{"formula": "SrCa3Zn", "sg": "Cm", "case": "(010) surface, 4.1 Å film", "xc": "DFT-r2SCAN", "work function Φ [eV]": 2.6}
{"formula": "W3Al8(100) slab", "sg": "C2/m, #12", "case": "8.9 Å slab", "xc": "HSE03", "work function Φ [eV]": 4.2}
{"formula": "BaMg2AgZn(100) slab", "sg": "I4mm, #107", "case": "4.6 Å slab", "xc": "DFT-PBEsol", "work function Φ [eV]": 2.9}
{"formula": "Pd2AuZn", "case": "(110) film, about 9 Å thick, with Ag for the outermost Au", "xc": "HSE03", "work function Φ [eV]": 4.6}
{"formula": "ScFe4Si2(001) slab", "sg": "P42/mnm, #136", "case": "7.4 Å slab", "xc": "DFT-r2SCAN", "remark": "doubtful", "work function Φ [eV]": 4.6}
{"formula": "Ca2Cu3Zn", "sg": "P63/mmc", "case": "(10-10) surface, 4.6 Å film", "xc": "WC", "work function Φ [eV]": 1.6}
{"formula": "Ag8Sn3(100) slab", "sg": "C2/m, #12", "case": "4.5 Å slab", "xc": "r2SCAN+SOC", "work function Φ [eV]": 4.3}
{"formula": "ScRhCuAl(110) slab", "sg": "F-43m, #216", "case": "10.9 Å slab", "xc": "DFT-PBEsol", "work function Φ [eV]": 4.0}
{"formula": "CaCuSn(100) slab", "sg": "P4/nmm, #129", "case": "6.7 Å slab", "xc": "r2SCAN+D3(BJ)-ATM", "work function Φ [eV]": 3.6}
{"formula": "RhSb", "case": "thin film exposing the (001) face, film thickness ~10 Å", "xc": "DFT-r2SCAN", "work function Φ [eV]": 4.7}
{"formula": "V2AuS4", "sg": "Imm2", "case": "(100) surface, 7.8 Å film", "xc": "r2SCAN+rVV10", "work function Φ [eV]": 4.9}
{"formula": "YbCuSb2", "sg": "P4/nmm", "case": "(100) surface, 12.9 Å film", "xc": "DFT-HSE06", "work function Φ [eV]": 4.3}
{"formula": "U2Co3Si", "sg": "P63/mmc", "case": "(10-10) surface, 4.4 Å film", "xc": "DFT (LDA)", "work function Φ [eV]": 3.7}
{"formula": "CrRh(110) slab", "sg": "P4/mmm, #123", "case": "5.5 Å slab", "xc": "v2-sregTM", "work function Φ [eV]": 4.7}
{"formula": "Ta7Rh6(10-11) slab", "sg": "R-3m, #166", "case": "13.3 Å slab", "xc": "r2SCAN+D3(BJ)-ATM+SOC", "work function Φ [eV]": 4.3}
{"formula": "CrMnSe4", "sg": "P2/m, #10", "case": "atomically thin sheet, thickness of 2 layers", "xc": "DFT-r2SCAN", "work function Φ [eV]": 5.9}